When Cu4ZrS4 (space group I-42m) is calculated with HSE06 hybrid DFT, the formation energy from the elements is -0.8 eV atom⁻¹.
We ran GGA-PBEsol on Pb6S5Se (space group C2/m) (remark: without LO-TO splitting) and found that its highest phonon wavenumber at q = 0 (without LO–TO splitting) is 220 cm^-1.
When Ti4NiZn (space group P4/mmm) is calculated with GGA-PBEsol, the N(E) within ~0.4 eV of EF is 0.846 states/eV per atom.
When Zr6Cr3IrPt2 (space group Cmmm) is calculated with HSE06 hybrid DFT (remark: doubtful: the cells may be in different spin or electronic states, so their differences needn't come from the stated change), the net magnetization is 0.4 μB per atom.